First-principles data

r2SCAN+rVV10+SOC run on WSTe (R3m) finished: hole effective mass (harmonic mean over directions) = 0.683 m0
r2SCAN+D3(BJ) run on tetragonal Cu₂Bi₂O₂SSe (P4mm) finished: hole effective mass (harmonic mean over directions) = 0.647 m0
PBEsol+D3(BJ) run on monoclinic Mg₃Cd₃SSe₅ (Cm) finished: hole effective mass (harmonic mean over directions) = 0.405 m0, mixing energy relative to Cd₆SSe₅ and Mg₆SSe₅ in the P31m structure = 5.484 meV/atom
WC run on monoclinic Ga₃Al₂PAs₄ (Cm) finished: hole effective mass (harmonic mean over directions) = 0.180 m0
DFT (LDA) run on rhombohedral CaZnAsH (R-3m) finished: hole effective mass (harmonic mean over directions) = 0.249 m0
DFT-PBEsol run on cubic LiTaIrAl (F-43m) finished: hole effective mass (harmonic mean over directions) = 0.271 m0, arithmetic mean of the Voigt and Reuss shear moduli = 106.1 GPa, aggregate Young's modulus Y (VRH) = 268.4 GPa, C11 = 278.6 GPa, C12 = 146.2 GPa
GAM run on orthorhombic K₂PdF₃Br (Amm2) (remark: doubtful) finished: hole effective mass (harmonic mean over directions) = 1.839 m0
r2SCAN+D4 run on monoclinic Bi₅SbTe₂S₇ (Cm) finished: hole effective mass (harmonic mean over directions) = 0.486 m0